{"formula": "a-WO3", "case": "reaction W-O + H2S → W-SH + H-O of one molecule with one W-O bond, prior to exposure to the molecule, single site chosen for low TS energy: bond length 1.94 Å, attacked W bound to 5 O, leaving O bound to 2 W at 105° to the bond", "xc": "r²SCAN+rVV10", "remark": "a learned potential made the glass; its cells are open ones, with large voids", "Bader charge of the attacked W [e]": 3.02, "Bader charge of the leaving O [e]": -1.04}